HSE06 with spin–orbit coupling predicts that Ag2SiTe3 (space group #9) has an equilibrium electron-hole pair density of the undoped crystal at 600 K of 1.6e+15 cm⁻³ and an equilibrium electron-hole pair density of the undoped crystal at 900 K of 1.1e+17 cm⁻³.
HSE06 with spin–orbit coupling gives GaTlSe2 (space group #140) an equilibrium electron-hole pair density of the undoped crystal at 600 K of 3.2e+16 cm⁻³ and an equilibrium electron-hole pair density of the undoped crystal at 900 K of 6e+17 cm⁻³.
HSE06 with spin–orbit coupling predicts that ThOSe (space group #129) has an equilibrium electron-hole pair density of the undoped crystal at 900 K of 7.2e+15 cm⁻³.
HSE06 with spin–orbit coupling gives Cu3TaTe3Se (space group R3m) an equilibrium electron-hole pair density of the undoped crystal at 900 K of 5.8e+15 cm⁻³.
r2SCAN with spin–orbit coupling predicts that Au3NbTe4 (space group P-43m) (remark: The undoped crystal's own electrons and holes change the coefficient by 10 μV/K or more up to 10¹⁸ per cm³ at 900 K, and the second set's often at heavier doping and lower temperature too. Those values hang on the gap, and on giving electrons and holes the same relaxation time. r2SCAN usually makes a gap too narrow. HSE06 gives these bands a gap of 1.46 eV) has an equilibrium electron-hole pair density of the undoped crystal at 600 K of 4.1e+15 cm⁻³ and an equilibrium electron-hole pair density of the undoped crystal at 900 K of 3.2e+17 cm⁻³.
HSE06 with spin–orbit coupling predicts that Cu2SrSiSe4 (space group #23) has an equilibrium electron-hole pair density of the undoped crystal at 600 K of 6.1e+13 cm⁻³ and an equilibrium electron-hole pair density of the undoped crystal at 900 K of 7.9e+15 cm⁻³.
HSE06 with spin–orbit coupling gives WSrN3 (space group #1) an equilibrium electron-hole pair density of the undoped crystal at 900 K of 3.1e+15 cm⁻³.
r2SCAN with spin–orbit coupling predicts that LaOSe (space group #64) (remark: The undoped crystal's own electrons and holes change the coefficient by 10 μV/K or more up to 10¹⁹ per cm³ at 900 K, and the second set's often at heavier doping and lower temperature too. Those values hang on the gap, and on giving electrons and holes the same relaxation time. r2SCAN usually makes a gap too narrow. HSE06 gives these bands a gap of 1.38 eV) has an equilibrium electron-hole pair density of the undoped crystal at 600 K of 4.1e+16 cm⁻³ and an equilibrium electron-hole pair density of the undoped crystal at 900 K of 1.3e+18 cm⁻³.
HSE06 with spin–orbit coupling gives SnInRh3Se2 (space group #166) an equilibrium electron-hole pair density of the undoped crystal at 300 K of 3.9e+20 cm⁻³, an equilibrium electron-hole pair density of the undoped crystal at 600 K of 4.4e+20 cm⁻³ and an equilibrium electron-hole pair density of the undoped crystal at 900 K of 5.3e+20 cm⁻³.
HSE06 with spin–orbit coupling gives IrBiAs (space group P21/c) an equilibrium electron-hole pair density of the undoped crystal at 300 K of 2e+16 cm⁻³, an equilibrium electron-hole pair density of the undoped crystal at 600 K of 1.6e+18 cm⁻³ and an equilibrium electron-hole pair density of the undoped crystal at 900 K of 1e+19 cm⁻³.
HSE06 with spin–orbit coupling gives Sb2SeS2 (space group #62) an equilibrium electron-hole pair density of the undoped crystal at 600 K of 3.4e+16 cm⁻³ and an equilibrium electron-hole pair density of the undoped crystal at 900 K of 8.6e+17 cm⁻³.
HSE06 with spin–orbit coupling gives IrLuSi (space group #62) an equilibrium electron-hole pair density of the undoped crystal at 300 K of 8.4e+20 cm⁻³, an equilibrium electron-hole pair density of the undoped crystal at 600 K of 9e+20 cm⁻³ and an equilibrium electron-hole pair density of the undoped crystal at 900 K of 1e+21 cm⁻³.
r2SCAN with spin–orbit coupling predicts that Tc2P3 (space group C2/m) (remark: The undoped crystal's own electrons and holes change the coefficient by 10 μV/K or more up to 10²¹ per cm³ at 300 K, up to 10²¹ at 600 K and up to 10²¹ at 900 K, and the second set's often at heavier doping and lower temperature too. Those values hang on the overlap, and on giving electrons and holes the same relaxation time. r2SCAN can close a real gap. HSE06 gives these bands no gap) has an equilibrium electron-hole pair density of the undoped crystal at 300 K of 5.1e+21 cm⁻³, an equilibrium electron-hole pair density of the undoped crystal at 600 K of 5.1e+21 cm⁻³ and an equilibrium electron-hole pair density of the undoped crystal at 900 K of 5.2e+21 cm⁻³.
HSE06 with spin–orbit coupling predicts that MoSeS (space group #187) has an equilibrium electron-hole pair density of the undoped crystal at 600 K of 1.1e+16 cm⁻³ and an equilibrium electron-hole pair density of the undoped crystal at 900 K of 4.3e+17 cm⁻³.
HSE06 with spin–orbit coupling gives Cu3PSe2S2 (space group #31) an equilibrium electron-hole pair density of the undoped crystal at 900 K of 1.1e+16 cm⁻³.
HSE06 with spin–orbit coupling gives Ni4Zr3Sb2As2 (space group #121) an equilibrium electron-hole pair density of the undoped crystal at 600 K of 4.6e+16 cm⁻³ and an equilibrium electron-hole pair density of the undoped crystal at 900 K of 1.3e+18 cm⁻³.
HSE06 with spin–orbit coupling gives β-InSe an equilibrium electron-hole pair density of the undoped crystal at 600 K of 1.2e+14 cm⁻³ and an equilibrium electron-hole pair density of the undoped crystal at 900 K of 1.1e+16 cm⁻³.
HSE06 with spin–orbit coupling gives CdMgGe2As4 (space group #82) an equilibrium electron-hole pair density of the undoped crystal at 600 K of 1.6e+14 cm⁻³ and an equilibrium electron-hole pair density of the undoped crystal at 900 K of 1.4e+16 cm⁻³.
r2SCAN with spin–orbit coupling predicts that SmBi (space group Fm-3m) (remark: The undoped crystal's own electrons and holes change the coefficient by 10 μV/K or more up to 10²¹ per cm³ at 300 K, up to 10²¹ at 600 K and up to 10²¹ at 900 K, and the second set's often at heavier doping and lower temperature too. Those values, of which some even have their sign reversed, hang on the overlap, and on giving electrons and holes the same relaxation time. r2SCAN can close a real gap. In the DFT code and without spin-orbit coupling, HSE06 gives these bands no gap) has an equilibrium electron-hole pair density of the undoped crystal at 300 K of 5.6e+20 cm⁻³, an equilibrium electron-hole pair density of the undoped crystal at 600 K of 5.7e+20 cm⁻³ and an equilibrium electron-hole pair density of the undoped crystal at 900 K of 6.1e+20 cm⁻³.
r2SCAN with spin–orbit coupling predicts that NiNbAs (space group #62) (remark: The undoped crystal's own electrons and holes change the coefficient by 10 μV/K or more up to 10²¹ per cm³ at 300 K, up to 10²¹ at 600 K and up to 10²¹ at 900 K, and the second set's often at heavier doping and lower temperature too. Those values, of which some even have their sign reversed, hang on the overlap, and on giving electrons and holes the same relaxation time. r2SCAN can close a real gap. HSE06 gives these bands no gap) has an equilibrium electron-hole pair density of the undoped crystal at 300 K of 3.1e+20 cm⁻³, an equilibrium electron-hole pair density of the undoped crystal at 600 K of 5e+20 cm⁻³ and an equilibrium electron-hole pair density of the undoped crystal at 900 K of 8.3e+20 cm⁻³.
DFT-HSE06 predicts that NdPdAs (space group P63/mmc) has an equilibrium electron-hole pair density of the undoped crystal at 300 K of 4.7e+20 cm⁻³, an equilibrium electron-hole pair density of the undoped crystal at 600 K of 5.2e+20 cm⁻³ and an equilibrium electron-hole pair density of the undoped crystal at 900 K of 6e+20 cm⁻³.
HSE06 with spin–orbit coupling gives SnCdCu2Te2S2 (space group #42) an equilibrium electron-hole pair density of the undoped crystal at 300 K of 1.4e+14 cm⁻³, an equilibrium electron-hole pair density of the undoped crystal at 600 K of 9.2e+16 cm⁻³ and an equilibrium electron-hole pair density of the undoped crystal at 900 K of 1.3e+18 cm⁻³.
HSE06 with spin–orbit coupling predicts that PtGeSe3 (space group #12) has an equilibrium electron-hole pair density of the undoped crystal at 900 K of 1.2e+16 cm⁻³.
r2SCAN with spin–orbit coupling gives Al3InSb4 (space group #215) (remark: The undoped crystal's own electrons and holes change the coefficient by 10 μV/K or more up to 10¹⁸ per cm³ at 900 K, and the second set's often at heavier doping and lower temperature too. Those values hang on the gap, and on giving electrons and holes the same relaxation time. r2SCAN usually makes a gap too narrow. HSE06 gives these bands a gap of 1.27 eV) an equilibrium electron-hole pair density of the undoped crystal at 600 K of 1.6e+15 cm⁻³ and an equilibrium electron-hole pair density of the undoped crystal at 900 K of 9.2e+16 cm⁻³.